DFT results

ωB97M-V//ωB97X-D3(BJ) (ωB97X-V for some structures) run on the gas-phase oxygen transfer Ru(PhEt) + N2O → RuO(PhEt) + N2, PhEt: ethylbenzene (remark: this method missed its lab check on transition metals' reaction enthalpies) finished: reaction enthalpy at 298 K = -338.8 kJ/mol, Gibbs energy of reaction at 100 °C and 1 bar = -333.6 kJ/mol, Gibbs energy of reaction at 200 °C and 1 bar = -331.9 kJ/mol, Gibbs energy of reaction at 300 °C and 1 bar = -330.2 kJ/mol, Gibbs energy of reaction at 400 °C and 1 bar = -328.5 kJ/mol
ωB97M-V//PBE0-D3(BJ) run on gas-phase reaction SiH3Me + HF → SiH2MeF + H2 finished: reaction enthalpy at 298 K = -123.5 kJ/mol, Gibbs energy of reaction at 298 K and 1 bar = -120 kJ/mol, Gibbs energy of reaction at 500 K and 1 bar = -118 kJ/mol, Gibbs energy of reaction at 700 K and 1 bar = -116 kJ/mol
CCSD(T)//ωB97X-D3(BJ) run on vapor-phase conversion of TaBr5 and BH3 into TaHBr4 and BH2Br by exchange of ligands (remark: not checked against measurements) finished: reaction enthalpy at 298 K = 25.2 kJ/mol
PBE0-D3(BJ) run on gas-phase reaction Al(CH3CH(CH2)CH3)2Cp → AlCp + CH3CH(CH3)CH2CH2CH(CH3)CH3 (remark: not checked against measurements) finished: reaction enthalpy at 298 K = 32.6 kJ/mol, reaction entropy at 298 K and 1 bar = 143 J/(mol K)